DFT results

Crystal & Symmetry & System & measured & Functional & Remark & Result \\
\hline
Y$_{3}$Pd$_{4}$ & R$\bar{3}$ & - & - & r²SCAN & - & calculated E$_{g}$ 0.00 eV \\
Cu2Si2O5 & I212121 & - & - & r2SCAN+U+rVV10 & - & calculated E$_{g}$ 3.03 eV \\
KInP$_{2}$ & P2$_{1}$2$_{1}$2$_{1}$ & - & - & HSE06 & - & magnetic moment per atom 0.00 μ_B/atom \\
Nd$_{2}$Ir & Pnnm & - & - & r²SCAN & 4f moments left out & magnetic moment per atom 0.00 μ_B/atom \\
Th$_{13}$O$_{14}$Te$_{12}$ & P$\bar{3}$m1 & - & - & r2SCAN+rVV10 & - & crystal density 8.23 g cm⁻³; formation energy with respect to competing phases 232 meV/atom; cohesive energy 6.71 eV/atom \\
Re$_{3}$CoSi$_{4}$ & R3 & (11$\bar{2}$0) face, NM calculation & - & r²SCAN & - & surface energy σ 2.35 J/m2 \\
CaNi$_{9}$Rh$_{3}$Ge$_{2}$As$_{5}$ & Pm & - & - & r²SCAN & - & crystal density 8.20 g cm⁻³; formation energy with respect to competing phases 33 meV/atom; cohesive energy 4.55 eV/atom; electronic density of states at the Fermi level N(E$_{F}$) 0.59 per eV per atom \\
LaPd$_{3}$Au$_{2}$ & P6/mmm & - & - & r²SCAN & - & calculated E$_{g}$ 0.00 eV \\
YScAl$_{2}$O$_{6}$ & Pmn2$_{1}$ & - & - & r²SCAN & - & crystal density 4.83 g cm⁻³; formation energy with respect to competing phases 37 meV/atom; cohesive energy 6.82 eV/atom \\
La$_{3}$Sb$_{5}$O$_{12}$ & I$\bar{4}$3m & - & - & r²SCAN & - & average surface energy of the equilibrium crystal shape 0.67 J/m2; flatness of the Wulff construction 1; equilibrium crystal shape (ECS) elongation 1; formation energy of a 5-nanometer particle -2.271 eV/atom \\
Ga5V5O20·H2O & P1 & - & - & r²SCAN & - & formation enthalpy -2.17 eV/atom \\
Y$_{2}$Si$_{4}$N$_{7}$ & P1 & - & - & r²SCAN & - & bulk modulus B$_{0}$ 142 GPa \\
PtGe2Te2I2Cl2 & P-3m1 & - & - & r2SCAN+D4 & - & cell volume per atom 29.7 Å^3/atom \\
LaFe$_{4}$P$_{12}$ & Im$\bar{3}$ & - & density = 5.08 g/cm³ (X-ray density, X-ray diffraction) & r²SCAN & - & crystal density 5.13 g cm⁻³; formation energy with respect to competing phases -2 meV/atom; cohesive energy 4.28 eV/atom; electronic density of states at the Fermi level N(E$_{F}$) 0.41 per eV per atom \\
Cs$_{7}$Sc$_{15}$S$_{18}$ & R$\bar{3}$ & - & - & r2SCAN+rVV10 & - & crystal density 2.81 g cm⁻³; formation energy with respect to competing phases 59 meV/atom; cohesive energy 4.96 eV/atom; electronic density of states at the Fermi level N(E$_{F}$) 0.46 per eV per atom \\
Cu$_{3}$InGa$_{7}$AlAs$_{6}$S$_{6}$ & Pmm2 & - & - & r²SCAN & - & crystal density 4.82 g cm⁻³; formation energy with respect to competing phases 30 meV/atom; cohesive energy 3.60 eV/atom \\